When the neutral Si vacancy (V_Si) (site 2 of 11) in Ge3Si11 [Cm, no. 8] (Si-rich limit, 28-atom supercell) is calculated with PBEsol, the formation energy is 3.42 eV.

When the neutral S vacancy (V_S) (site 4 of 5) in Cd6HgS5Se2 [R3m, no. 160] (42-atom supercell, referenced to the pure elements) is calculated with r²SCAN+SOC (remark: doubtful: it includes the strain energy of another functional's geometry), the formation energy is 3.15 eV.

When the neutral Sb vacancy (V_Sb) (site 1 of 2) in Sb2SnSe5 [P1, no. 1] (32-atom supercell, referenced to the pure elements) is calculated with vdW-DF2 (remark: doubtful: it includes the strain energy of another functional's geometry), the formation energy is 0.98 eV.

When the neutral Cd vacancy (V_Cd) (site 4 of 5) in PbCd5S3Te3 [Cm, no. 8] (36-atom supercell, referenced to the pure elements) is calculated with HSE06 (remark: doubtful: it includes the strain energy of another functional's geometry), the formation energy is 2.90 eV.

When a neutral Zn vacancy (site 1 of 5) in MgZn5S5Se [Cm] (36-atom cell, from the pure elements) is calculated with PET-OMat-S (machine-learned potential), the formation energy is 3.61 eV.

We ran r²SCAN+SOC on a neutral Pt vacancy (site 4 of 4) in NbPt9Zn2 [P4/mmm] (24-atom cell, from the pure elements) (remark: doubtful: it includes the strain energy of another functional's geometry) and found that its formation energy is 1.64 eV.

When the neutral Sn vacancy (V_Sn) in Si4Ge3Sn [Cmm2, no. 35] (32-atom supercell, referenced to the pure elements) is calculated with r2SCAN, the formation energy is 3.05 eV.

We ran PBEsol on a neutral Ca interstitial (Ca_i) in SrCa3Au4 [P4/mmm, no. 123] (32-atom supercell, referenced to the pure elements) and found that its formation energy is 2.50 eV.